r2SCAN run on KTlO (C2/m), (010) surface, 7.2 Å film finished: IP = 3.77 eV
PET-OMat-S (machine-learned potential) run on Pd7SnP2 (Fmmm, #69) finished: cell volume per atom = 15.9 Å3/atom
rVV10 run on LaRhPdP2(100) surface (P4/nmm, #129), 8.4-Å-thick slab (remark: doubtful: it includes the strain energy of another functional's geometry) finished: surface energy per unit area = 1.28 J/m2
rVV10 run on HfTa2SnSe8 (P2/m, #10), neutral Ta self-interstitial (Ta_i), simulation box of 36 atoms finished: D(E) averaged from about 0.4 eV below to about 0.4 eV above EF = 0.316 states/eV per atom
r2SCAN run on Fe6Pt3PdNi2 (P4/mmm), Co substituting for Fe (site 1 of 3), 8.33% Co finished: D(E) averaged from about 0.4 eV below to about 0.4 eV above EF = 0.621 states/eV per atom, spin polarization near the Fermi level = -52.44 %, net spin magnetization integrated over the cell = 40.65 Bohr magnetons, maximum local spin moment = 3.155 Bohr magnetons
r²SCAN+rVV10 run on MgScZr2C (P4/mmm, #123), In dopant on a Mg site (InMg), 1 of 8 replaced finished: substitution energy = -1.73 eV
PBEsol run on BaPt4Si4(100) surface (I4/m, #87), 12.7-Å-thick slab finished: surface energy per unit area = 1.36 J/m2
BLYP run on Ba2RuSnO6 (Fm-3m, #225), neutral Sn self-interstitial (Sn_i), simulation box of 30 atoms finished: D(E) averaged from about 0.4 eV below to about 0.4 eV above EF = 0.306 states/eV per atom, spin polarization near the Fermi level = -65.64 %, net spin magnetization integrated over the cell = 4 Bohr magnetons, maximum local spin moment = 1.056 Bohr magnetons
PBEsol run on TaAuAl (P4/nmm, #129) finished: D(E) averaged from about 0.2 eV below to about 0.2 eV above EF = 0.495 states/eV per atom, arithmetic mean of the Voigt and Reuss shear moduli = 51.54 GPa, Young's modulus (Voigt–Reuss–Hill average) = 139.1 GPa, elastic stiffness c11 = 195.3 GPa, elastic stiffness c12 = 139.1 GPa, elastic stiffness c13 = 120.4 GPa
PBEsol run on ordered GeSe0.25Te0.125S0.625 (Cm, #8) finished: reflectance at 589 nm = 62.81 %, extinction coefficient κ (λ = 589 nm) = 4.262, 193 nm refractive index = 1.413, extinction coefficient κ (λ = 193 nm) = 2.191
HSE06 run on RaAg2SnS4 (I222, #23), neutral vacancy on the S sublattice (VS), pure-element reservoirs, 32-atom supercell (remark: doubtful: it includes the strain energy of another functional's geometry) finished: E_f = 1.63 eV
PBEsol run on MgCdZnS3(10-10) surface (P63mc, #186), 6.9-Å-thick slab finished: conduction band minimum below the vacuum level = 4.13 eV
HSE06 run on La3Co(100) surface (Pnma, #62), 10.4-Å-thick slab finished: D(E) averaged from about 0.2 eV below to about 0.2 eV above EF = 0.894 states/eV per atom
r²SCAN+D3(BJ) run on K2CdSnS4 (C2, #5) finished: calculated direct gap Eg,dir = 2.428 eV
PET-OMat-S (machine-learned potential) run on LaPdAuAg (R3m) finished: arithmetic mean of the Voigt and Reuss shear moduli = 21.76 GPa, Young's modulus (Voigt–Reuss–Hill average) = 59.44 GPa, elastic stiffness c11 = 117.0 GPa, elastic stiffness c12 = 67.66 GPa, elastic stiffness c13 = 54.27 GPa, elastic stiffness c33 = 89.32 GPa
HSE06 run on BaNi4Au8 (I4/mmm, #139), neutral Ni self-interstitial (Ni_i), simulation box of 26 atoms finished: D(E) averaged from about 0.4 eV below to about 0.4 eV above EF = 0.430 states/eV per atom
r2SCAN run on K2CoV2O7 (P-421m), neutral Cu interstitial, 24-atom cell finished: maximum atomic displacement in the host lattice = 0.850 Å
HSE06 run on Hf3Zr4VN8 (R-3m), neutral Zr vacancy (site 2 of 2), 32-atom cell finished: net spin magnetization integrated over the cell = 5.105 Bohr magnetons, maximum local spin moment = 2.055 Bohr magnetons
PBEsol run on TaAg (Pm-3m, #221) (remark: doubtful: two programs disagree under PBEsol) finished: 589 nm refractive index = 2.387, extinction coefficient κ (λ = 193 nm) = 2.489
r2SCAN run on Ti4AuGa3 (P4/mmm, #123) finished: lattice parameter along the a axis = 2.817 Å, unit-cell edge length c = 15.84 Å
vdW-DF3-opt2 run on YTaO4 (Pmn21, #31) (remark: doubtful) finished: effective mass of electrons = 2.81 m₀
M06-SX run on ReSTe (F-43m, #216), Rh dopant on a Re site (RhRe), 1 of 16 replaced finished: calculated max. energy gap near EF = 0.717 eV, calculated E_LUMO − E_HOMO = 0.717 eV
rVV10 run on ordered Hf0.5Ti0.5S0.5Se1.5 (Pm, #6), sheet, N = 3 layers finished: cleaving energy = 0.44 J/m2
PBEsol+D3(BJ) run on α-Mg2C3, Au dopant on a Mg site (AuMg), 1 of 12 replaced (remark: doubtful: it includes the strain energy of another functional's geometry) finished: substitution energy = 3.53 eV
MACE-MPA-0 (machine-learned potential) run on Ba3ScHf2O9 (P-3m1, #164), neutral vacancy on the O sublattice (VO) (next to 1 Hf and 1 Sc), pure-element reservoirs, 30-atom supercell finished: E_f = 1.22 eV
SG4 run on normal spinel MgAl2O4 finished: B0 = 192 GPa [experimental value: bulk modulus 196.9 GPa (spinel)]
PBEsol run on Mn4FePtNi4(110) surface (P4/m, #83), 18.8-Å-thick slab finished: work function Φ = 4.01 eV
HSE06 run on Fe6CoPt2Ni (P4mm), (110) surface, 7.7 Å film finished: net magnetic moment μ = 2.23 μB/atom
r2SCAN run on Ta3W3C2N4 (P3m1, #156), neutral vacancy on the N sublattice (VN) (site 1 of 4), simulation box of 48 atoms finished: average outward displacement of the defect's nearest neighbors = -0.002 Å, maximum atomic displacement in the host lattice = 0.029 Å
BEEF-vdW run on NbTi3O8 (Cm, #8), neutral vacancy on the O sublattice (VO) (site 6 of 8), pure-element reservoirs, 36-atom supercell (remark: doubtful: it includes the strain energy of another functional's geometry) finished: E_f = 5.14 eV
HSE06 run on M-YNbO4, Ag dopant on an Y site (AgY), 1 of 8 replaced finished: substitution energy = 12.77 eV
DD-r²SCANH run on beta-InSe, Ir dopant on an In site (IrIn), 1 of 16 replaced (remark: doubtful) finished: calculated E_LUMO − E_HOMO = 0.000 eV, net spin magnetization integrated over the cell = 0.500 Bohr magnetons, maximum local spin moment = 0.302 Bohr magnetons